Simulation summary

Ta4GaB in P4/mcc was studied in DFT (r2SCAN), where its elongation of the Wulff polyhedron equals 1.01, its flatness of the minimum-surface-energy crystal shape equals 1, its relative area of the most exposed facet family in the Wulff construction equals 29 %, its average surface energy γ<sub>avg</sub> of the Wulff particle equals 2.94 J/m^2, its formation energy E<sub>f</sub> of 5 nm NPs equals -0.150 eV atom⁻¹ and its equilibrium crystal shape (ECS) sphericity Ψ equals 0.97.

Within DFT (r2SCAN), Y<sub>4</sub>BeS<sub>2</sub> in Cmcm is found to have an elongation of the Wulff polyhedron of 1, a flatness of the minimum-surface-energy crystal shape of 1.15, a relative area of the most exposed facet family in the Wulff construction of 42 %, an average surface energy γ<sub>avg</sub> of the Wulff particle of 0.974 J/m^2, a formation energy E<sub>f</sub> of 5 nm NPs of -1.100 eV atom⁻¹ and an equilibrium crystal shape (ECS) sphericity Ψ of 0.91.

magnesium tetraboride in Pnma was studied in r²SCAN+rVV10, where its elongation of the Wulff polyhedron equals 1.001, its flatness of the minimum-surface-energy crystal shape equals 1.24, its relative area of the most exposed facet family in the Wulff construction equals 31 %, its average surface energy γ<sub>avg</sub> of the Wulff particle equals 2.31 J/m^2, its formation energy E<sub>f</sub> of 5 nm NPs equals -0.018 eV atom⁻¹ and its equilibrium crystal shape (ECS) sphericity Ψ equals 0.95.

Within DFT (r2SCAN), Yb2AlSi2 in P4/mbm is found to have an elongation of the Wulff polyhedron of 1.18, a flatness of the minimum-surface-energy crystal shape of 1, a relative area of the most exposed facet family in the Wulff construction of 45 %, an average surface energy γ<sub>avg</sub> of the Wulff particle of 1.205 J/m^2, a formation energy E<sub>f</sub> of 5 nm NPs of -0.458 eV atom⁻¹ and an equilibrium crystal shape (ECS) sphericity Ψ of 0.94.

Within r²SCAN+rVV10, Sc<sub>4</sub>IrIn<sub>3</sub> in P4/mmm is found to have an elongation of the Wulff polyhedron of 1.08, a flatness of the minimum-surface-energy crystal shape of 1, an average surface energy γ<sub>avg</sub> of the Wulff particle of 1.38 J/m^2, a formation energy E<sub>f</sub> of 5 nm NPs of -0.469 eV atom⁻¹ and an equilibrium crystal shape (ECS) sphericity Ψ of 0.93.

La<sub>5</sub>BiTe<sub>4</sub> in I4/mmm was studied in r²SCAN+rVV10, where its elongation of the Wulff polyhedron equals 1, its flatness of the minimum-surface-energy crystal shape equals 1.04, its average surface energy γ<sub>avg</sub> of the Wulff particle equals 0.59 J/m^2, its formation energy E<sub>f</sub> of 5 nm NPs equals -1.553 eV atom⁻¹, its equilibrium crystal shape (ECS) sphericity Ψ equals 0.81 and its relative area of the {001} form in the equilibrium morphology equals 34.1 %.

Within DFT (r2SCAN), TbCoSi in Pnma is found to have an elongation of the Wulff polyhedron of 1.29, a flatness of the minimum-surface-energy crystal shape of 1.022, a relative area of the most exposed facet family in the Wulff construction of 47 %, an average surface energy γ<sub>avg</sub> of the Wulff particle of 1.38 J/m^2, a formation energy E<sub>f</sub> of 5 nm NPs of -0.485 eV atom⁻¹ and an equilibrium crystal shape (ECS) sphericity Ψ of 0.91.

Within r²SCAN+rVV10, Sc<sub>4</sub>Se<sub>3</sub>S in Cmmm is found to have an elongation of the Wulff polyhedron of 1.01, a flatness of the minimum-surface-energy crystal shape of 1.01, a relative area of the most exposed facet family in the Wulff construction of 67 %, an average surface energy γ<sub>avg</sub> of the Wulff particle of 0.714 J/m^2, a formation energy E<sub>f</sub> of 5 nm NPs of -1.795 eV atom⁻¹ and an equilibrium crystal shape (ECS) sphericity Ψ of 0.81.

GaAlO<sub>3</sub> in R32 was studied in DFT (r2SCAN), where its elongation of the Wulff polyhedron equals 1, its flatness of the minimum-surface-energy crystal shape equals 1.23, its relative area of the most exposed facet family in the Wulff construction equals 33 %, its average surface energy γ<sub>avg</sub> of the Wulff particle equals 1.753 J/m^2, its formation energy E<sub>f</sub> of 5 nm NPs equals -2.552 eV atom⁻¹ and its equilibrium crystal shape (ECS) sphericity Ψ equals 0.95.

ZrCuP<sub>2</sub> in P4/nmm was studied in DFT (r2SCAN), where its elongation of the Wulff polyhedron equals 1.1, its flatness of the minimum-surface-energy crystal shape equals 1, its average surface energy γ<sub>avg</sub> of the Wulff particle equals 1.069 J/m^2, its formation energy E<sub>f</sub> of 5 nm NPs equals -0.721 eV atom⁻¹ and its equilibrium crystal shape (ECS) sphericity Ψ equals 0.93.

Within r²SCAN+rVV10, Sc<sub>3</sub>Se<sub>4</sub> in C2/m is found to have an elongation of the Wulff polyhedron of 1.06, a flatness of the minimum-surface-energy crystal shape of 1.12, a relative area of the most exposed facet family in the Wulff construction of 58 %, an average surface energy γ<sub>avg</sub> of the Wulff particle of 0.624 J/m^2, a formation energy E<sub>f</sub> of 5 nm NPs of -1.855 eV atom⁻¹ and an equilibrium crystal shape (ECS) sphericity Ψ of 0.84.

Within DFT (r2SCAN), PbBiO(PO<sub>4</sub>) in P-1 is found to have an elongation of the Wulff polyhedron of 1.127, a flatness of the minimum-surface-energy crystal shape of 1.66, a relative area of the most exposed facet family in the Wulff construction of 28 %, an average surface energy γ<sub>avg</sub> of the Wulff particle of 0.39 J/m^2, a formation energy E<sub>f</sub> of 5 nm NPs of -1.875 eV atom⁻¹ and an equilibrium crystal shape (ECS) sphericity Ψ of 0.85.

Within DFT (r2SCAN), Zr2AlGe in P21/m is found to have an elongation of the Wulff polyhedron of 1.01, a flatness of the minimum-surface-energy crystal shape of 1.09, an average surface energy γ<sub>avg</sub> of the Wulff particle of 1.751 J/m^2, a formation energy E<sub>f</sub> of 5 nm NPs of -0.488 eV atom⁻¹ and an equilibrium crystal shape (ECS) sphericity Ψ of 0.92.

Within DFT (r2SCAN), Ce<sub>2</sub>Co<sub>12</sub>Si<sub>7</sub> in P-6 is found to have an elongation of the Wulff polyhedron of 1.05, a flatness of the minimum-surface-energy crystal shape of 1, a relative area of the most exposed facet family in the Wulff construction of 30 %, an average surface energy γ<sub>avg</sub> of the Wulff particle of 1.97 J/m^2, a formation energy E<sub>f</sub> of 5 nm NPs of -0.250 eV atom⁻¹ and an equilibrium crystal shape (ECS) sphericity Ψ of 0.96.

O3-NaVO<sub>2</sub> was studied in DFT (r2SCAN), where its elongation of the Wulff polyhedron equals 1, its flatness of the minimum-surface-energy crystal shape equals 1.02, its relative area of the most exposed facet family in the Wulff construction equals 93 %, its average surface energy γ<sub>avg</sub> of the Wulff particle equals 0.94 J/m^2, its formation energy E<sub>f</sub> of 5 nm NPs equals -2.318 eV atom⁻¹ and its equilibrium crystal shape (ECS) sphericity Ψ equals 0.83.

Within DFT (r2SCAN), CrB-type NbB in Cmcm is found to have an elongation of the Wulff polyhedron of 1.02, a flatness of the minimum-surface-energy crystal shape of 1.057, a relative area of the most exposed facet family in the Wulff construction of 39 %, an average surface energy γ<sub>avg</sub> of the Wulff particle of 3.31 J/m^2, a formation energy E<sub>f</sub> of 5 nm NPs of -0.552 eV atom⁻¹ and an equilibrium crystal shape (ECS) sphericity Ψ of 0.95.

Zr<sub>4</sub>InN<sub>2</sub> in Cmcm was studied in DFT (r2SCAN), where its elongation of the Wulff polyhedron equals 1.05, its flatness of the minimum-surface-energy crystal shape equals 1.05, its relative area of the most exposed facet family in the Wulff construction equals 34.6 %, its average surface energy γ<sub>avg</sub> of the Wulff particle equals 1.66 J/m^2, its formation energy E<sub>f</sub> of 5 nm NPs equals -1.005 eV atom⁻¹ and its equilibrium crystal shape (ECS) sphericity Ψ equals 0.93.

InSbTe<sub>2</sub> in R-3m was studied in r²SCAN+rVV10, where its elongation of the Wulff polyhedron equals 1, its flatness of the minimum-surface-energy crystal shape equals 1.06, its relative area of the most exposed facet family in the Wulff construction equals 27 %, its average surface energy γ<sub>avg</sub> of the Wulff particle equals 0.379 J/m^2, its formation energy E<sub>f</sub> of 5 nm NPs equals -0.108 eV atom⁻¹ and its equilibrium crystal shape (ECS) sphericity Ψ equals 0.96.

orthorhombic lanthanum gallium oxide in Pnma was studied in DFT (r2SCAN), where its elongation of the Wulff polyhedron equals 1.031, its flatness of the minimum-surface-energy crystal shape equals 1.07, its relative area of the most exposed facet family in the Wulff construction equals 49 %, its average surface energy γ<sub>avg</sub> of the Wulff particle equals 1.30 J/m^2, its formation energy E<sub>f</sub> of 5 nm NPs equals -2.844 eV atom⁻¹ and its equilibrium crystal shape (ECS) sphericity Ψ equals 0.95.

Hf<sub>2</sub>Al<sub>3</sub> in Fdd2 was studied in r²SCAN+rVV10, where its elongation of the Wulff polyhedron equals 1.05, its flatness of the minimum-surface-energy crystal shape equals 1.022, its relative area of the most exposed facet family in the Wulff construction equals 22 %, its average surface energy γ<sub>avg</sub> of the Wulff particle equals 2.14 J/m^2, its formation energy E<sub>f</sub> of 5 nm NPs equals -0.181 eV atom⁻¹ and its equilibrium crystal shape (ECS) sphericity Ψ equals 0.96.

Hf2CoSi2 in C2/m was studied in DFT (r2SCAN), where its elongation of the Wulff polyhedron equals 1.06, its flatness of the minimum-surface-energy crystal shape equals 1.05, its relative area of the most exposed facet family in the Wulff construction equals 19 %, its average surface energy γ<sub>avg</sub> of the Wulff particle equals 2.23 J/m^2, its formation energy E<sub>f</sub> of 5 nm NPs equals -0.571 eV atom⁻¹ and its equilibrium crystal shape (ECS) sphericity Ψ equals 0.95.

Sc<sub>5</sub>AsSe<sub>5</sub> in C2/m was studied in DFT (r2SCAN), where its elongation of the Wulff polyhedron equals 1.03, its flatness of the minimum-surface-energy crystal shape equals 1.161, its relative area of the most exposed facet family in the Wulff construction equals 37 %, its average surface energy γ<sub>avg</sub> of the Wulff particle equals 0.55 J/m^2, its formation energy E<sub>f</sub> of 5 nm NPs equals -1.786 eV atom⁻¹ and its equilibrium crystal shape (ECS) sphericity Ψ equals 0.81.

Within DFT (r2SCAN), Zr<sub>2</sub>SiAs<sub>3</sub> in P-4m2 is found to have an elongation of the Wulff polyhedron of 1, a flatness of the minimum-surface-energy crystal shape of 1.38, a relative area of the most exposed facet family in the Wulff construction of 30 %, an average surface energy γ<sub>avg</sub> of the Wulff particle of 1.078 J/m^2, a formation energy E<sub>f</sub> of 5 nm NPs of -0.734 eV atom⁻¹ and an equilibrium crystal shape (ECS) sphericity Ψ of 0.92.

Ag3Au2 in C2/m was studied in r²SCAN+rVV10, where its elongation of the Wulff polyhedron equals 1.01, its flatness of the minimum-surface-energy crystal shape equals 1, its average surface energy γ<sub>avg</sub> of the Wulff particle equals 1.259 J/m^2, its formation energy E<sub>f</sub> of 5 nm NPs equals 0.105 eV atom⁻¹ and its equilibrium crystal shape (ECS) sphericity Ψ equals 0.93.